DFT results

orthorhombic BaRh2Bi2 (space group #70) by r2SCAN+rVV10 → formation energy -0.47 eV/atom
Sn3Te2S (space group C2/c) by r2SCAN+rVV10 → volume 29.3 Å³/atom
rhombohedral La4YSc3Se8 (space group #166) by r²SCAN → electrons per atom (filled shells, Se 4p) 4.6, band centre from the Fermi level (filled shells, Se 4p) -4.79 eV
monoclinic La2ZnIn2 (space group #12) by r²SCAN → log moment slope with log volume -0.14, hydrostatic bulk modulus 53.4 GPa
orthorhombic Au2Zn2Ga (space group #59) by r²SCAN → reflectance (450 nm) 62 %, reflectance (550 nm) 70 %, reflectance (633 nm) 79 %, reflectance (650 nm) 80 %
cubic CuNi5Se8 (space group #216) by r²SCAN → electrons per atom (filled shells, Cu 3d) 9.6, band centre from the Fermi level (filled shells, Cu 3d) -2.98 eV, electrons per atom (filled shells, Ni 3d) 8.6, band centre from the Fermi level (filled shells, Ni 3d) -2.63 eV, electrons per atom (filled shells, Se 4p) 4.5, band centre from the Fermi level (filled shells, Se 4p) -3.93 eV
TiV14Mo (space group Cmmm) by r²SCAN → magnetic moment 0.00 μB/atom
cubic Y6Sn2ON (space group #225) by r²SCAN → mean Bader charge (Y) 1.41 e, mean Bader charge (Sn) -2.37 e, mean Bader charge (O) -1.60 e, mean Bader charge (N) -2.12 e
hexagonal Sr3AuAl3Ge2 (space group #189) by r²SCAN → nearest neighbours (Au–Al) 2.83 Å, nearest neighbours (Al–Ge) 2.88 Å, nearest neighbours (Sr–Au) 3.11 Å
rhombohedral Mg4PdPt3 (space group #166) by r²SCAN → electrons per atom (filled shells, Pd 4d) 9.6, band centre from the Fermi level (filled shells, Pd 4d) -3.24 eV, electrons per atom (filled shells, Pt 5d) 9.4, band centre from the Fermi level (filled shells, Pt 5d) -3.38 eV
rhombohedral CeMn4S8 (space group #166) by r²SCAN → mean Bader basin volume (Ce) 19.6 Å³, mean Bader basin volume (Mn) 9.8 Å³, mean Bader basin volume (S) 27.1 Å³
Mn2Sn(PO4)3 (space group R-3c) by r2SCAN+U → magnetisation 0.47 T, spin polarisation at Fermi level 100 %
orthorhombic Nb10Si3B3 (space group #42) by r²SCAN → nearest neighbours (B–B) 2.03 Å, nearest neighbours (Si–B) 2.18 Å, nearest neighbours (Nb–B) 2.43 Å, nearest neighbours (Nb–Si) 2.53 Å
triclinic C30H28Cl2N4O2Pt (space group #2) by r2SCAN+rVV10 → electrons per atom (filled shells, N 2p) 3.4, band centre from the valence band top (filled shells, N 2p) -5.11 eV, electrons per atom (filled shells, H 1s) 0.7, band centre from the valence band top (filled shells, H 1s) -5.91 eV, electrons per atom (filled shells, Pt 5d) 8.5, band centre from the valence band top (filled shells, Pt 5d) -1.74 eV
monoclinic Ca2SnVO6 (space group #14) by r2SCAN+U → bulk modulus 176 GPa
cubic CuCo4GaSe8 (space group #216) by r²SCAN → elastic constant (C11) 150 GPa, elastic constant (C12) 70.1 GPa, elastic constant (C44) 59.3 GPa